DFT (r2SCAN) gives amorphous ZnO–HfO<sub>2</sub>–SnO<sub>2</sub>–ZrO<sub>2</sub> (39 mol% ZnO, 27 mol% HfO<sub>2</sub>, 22 mol% SnO<sub>2</sub>, 12 mol% ZrO<sub>2</sub>) (remark: a learned potential made the glass) an ε(0) of 16.7.
r2SCAN with HSE06's shift predicts that amorphous Hf28Zn14Te58 oxide (remark: a learned potential made the glass) has a theoretical Tauc band gap of 3.90 eV and an index of refraction at 633 nm of 2.052.